Computed values

| Crystal | Space group | System | Method | Remark | Result | experimental value |
|---|---|---|---|---|---|---|
| orthorhombic Rh3Pt2Ge3 | Pbam, #55 | spin-unpolarized | DFT (r2SCAN) | - | volume 14.9 Å³/atom | - |
| trigonal NaMnIO6 | P312, #149 | - | DFT (r2SCAN) | - | heat of formation -1.22 eV per atom | - |
| tetragonal BeMnF4 | I-42m, #121 | - | r2SCAN+U | - | heat of formation -3.18 eV per atom | - |
| tetragonal KCd2Bi2 | I4/mmm, #139 | - | r2SCAN+rVV10 | - | heat of formation -0.24 eV per atom | - |
| Na2MnP | P4/nmm | - | a learned potential | - | energy above this phase of the lowest-lying other polymorph found by crystal structure prediction (both optimised with a machine-learned force field) 68 meV/atom | - |
| orthorhombic NbVMn | Imma, #74 | - | DFT (r2SCAN) | - | volume 14.5 Å³/atom | - |
| trigonal Sr3CdPb2 | P-3m1, #164 | - | DFT (PBE) | - | calculated band gap E_g 0.00 eV | - |
| orthorhombic USnTe4 | Imm2, #44 | - | r2SCAN+rVV10 | the magnetic order is undecided | net magnetization 0.33 μB/atom | - |
| orthorhombic TiMnP | Pnma, #62 | - | DFT (r2SCAN) | - | bulk modulus B_0 165 GPa | - |
| CrTiTaO6 | P42nm | - | r2SCAN+U | - | heat of formation -3.02 eV per atom | - |
| triclinic Ba5(Se3)(HF2)2F6 | P1, #1 | - | evGW0 from r2SCAN | - | evGW0 direct band gap 3.55 eV | - |
| BaPtCl6 | F-43m | - | DFT (r2SCAN) | - | heat of formation -1.53 eV per atom | BaPtCl6 (phase not stated): formation enthalpy = -1180 kJ/mol, or -1.529 eV/atom (single crystal, 298 K) |